Calculated properties

melt-quenched amorphous Si0.71Sr0.19La0.1O1.76
functional: r2SCAN+rVV10
remark: a learned potential made the glass
Cahill–Pohl κ_min at 300 K: 0.88 W/(m K)
Cahill–Pohl κ_min(T → ∞): 0.98 W/(m K)
v_L: 4.90 km s⁻¹
S-wave velocity: 2.76 km s⁻¹

a-W0.67Ni0.33
functional: r²SCAN
remark: a learned potential made the glass; some cells are partly ordered; this method failed its lab check
κ_tot at 100 K: 2.20 W/(m K)
κ_tot at 150 K: 3.13 W/(m K)
κ_tot at 200 K: 4.04 W/(m K)
κ_tot at 250 K: 4.94 W/(m K)
κ_tot at 400 K: 7.65 W/(m K)
κ_tot at 500 K: 9.48 W/(m K)